| formula | symmetry | system | functional | remark | result |
|---|---|---|---|---|---|
| MgPd$_{2}$Y | Fm-3m | - | SCAN+rVV10 | - | mean atomic volume 18.5 Å³/atom |
| trigonal Se | - | +1.5% uniaxial strain along [1-100] | rVV10 | doubtful: it relaxed to a cell whose proportions differ from the given one's by over 8% | E$_{strained}$ − E$_{unstrained}$ 0.347 meV atom⁻¹; uniaxial stress (tension positive) 0.274 GPa |
| ClH$_{3}$O | R3m | - | HSE06+D3 | - | lowest optical-branch frequency at the BZ center (negative for an imaginary mode) 179.6 cm^-1 |
| 1T-VSe2 | P-3m1 | +1.6% biaxial strain in the (0001) plane | PBEsol | - | total magnetic moment per atom 0.28 μ_B/atom |
| CdN6 | C2 | - | r2SCAN | doubtful: two programs disagree under PBEsol | a-axis length 13.95 angstrom; unit-cell parameter b 5.420 angstrom; c lattice constant 5.435 angstrom; maximum first-shell Cd–neighbour separation r$_{max}$ 2.592 angstrom |
| halite (ClNa) | - | +0.8% biaxial strain in the (110) plane | r2SCAN | - | E$_{strained}$ − E$_{unstrained}$ 0.264 meV atom⁻¹; mean in-plane normal stress in the tension-positive convention 0.466 GPa |
| I$_{5}$K$_{2}$P | I4mm | - | r²SCAN+D3(BJ) | - | calculated E$_{g}$ 1.96 eV |
| CaOS$_{3}$Sr$_{3}$ | Amm2 | - | r²SCAN+D3(BJ)-ATM | - | mean atomic volume 24.1 Å³/atom |
| CdGeO$_{4}$SnZn | Pm | - | r²SCAN+D3(BJ) | doubtful | mean high-frequency relative permittivity 8.332; orientationally averaged refractive index in the long-wavelength limit 2.887 |
| Ta$_{3}$Zr$_{5}$ | P4/mmm | - | r²SCAN+D3(BJ)+SOC | - | mean atomic volume 20.6 Å³/atom |
| V3IrGeSi3 | R3 | on the lattice of Co3IrGeSi3 | r2SCAN | without LO-TO splitting | ω$_{max}$(Γ) 538 cm^-1 |
| AlCo$_{2}$Mn | Fm-3m | +1.2% biaxial strain in the (111) plane | CHGNet 0.3.0 (machine-learned potential) | - | lowest optical-branch frequency at the BZ center (negative for an imaginary mode) 159.8 cm^-1 |